Rb₃LaF₆ (C2/m, #12) | HSE06 | theoretical min. direct gap 7.80 eV | theoretical E_gap with SO coupling 7.76 eV
LaAl₂CmO₆ (Imm2, #44) | HSE06 | theoretical min. direct gap 4.85 eV | theoretical E_gap with SO coupling 4.49 eV
SrTe₃O₈ (C2/c, #15) | r2SCAN | theoretical min. direct gap 3.11 eV | theoretical E_gap with SO coupling 3.03 eV
Pb2ZrTiO6 (P4mm) | GW (G0W0@r²SCAN) | theoretical min. direct gap 3.92 eV | Z(VBM) 0.77 | Z factor at the conduction band edge 0.74 | theoretical E_gap with SO coupling 3.41 eV | theoretical smallest direct gap including spin–orbit coupling (SOC) 3.90 eV
C18H11N3O2 (P1) | HSE06 | theoretical min. direct gap 1.93 eV | theoretical E_gap with SO coupling 1.93 eV
Ba₂Sb₂S₅ (Ima2, #46) | HSE06 | theoretical min. direct gap 1.51 eV | theoretical E_gap with SO coupling 1.28 eV | theoretical smallest direct gap including spin–orbit coupling (SOC) 1.28 eV
Pr₃SiN₃Se₂ (R3̄, #148) | r2SCAN (remark: 4f levels left out) | theoretical min. direct gap 2.40 eV
SrSn₂Te₃ (P3̄m1, #164) | HSE06 | theoretical min. direct gap 1.03 eV | theoretical E_gap with SO coupling 0.84 eV | theoretical smallest direct gap including spin–orbit coupling (SOC) 0.84 eV
Cs₂PdI₂Br₄ (I4/mmm, #139) | HSE06 | theoretical min. direct gap 1.42 eV | theoretical E_gap with SO coupling 0.98 eV | theoretical smallest direct gap including spin–orbit coupling (SOC) 1.35 eV
TlMnCrI₆ (P312, #149) | HSE06 | theoretical min. direct gap 1.41 eV | theoretical E_gap with SO coupling 1.02 eV
aurivilliusite (Hg₂OI) | HSE06 | theoretical min. direct gap 1.79 eV | theoretical E_gap with SO coupling 1.52 eV | theoretical smallest direct gap including spin–orbit coupling (SOC) 1.74 eV
K₃PmY₂Se₆ (C2/m, #12) | HSE06 (remark: 4f levels left out) | theoretical min. direct gap 3.21 eV